Compound & Space group & Theory & Magnetization M [μ_B/atom] \\
\hline
CoNiCu3 & Cm & LDA & 0.39 \\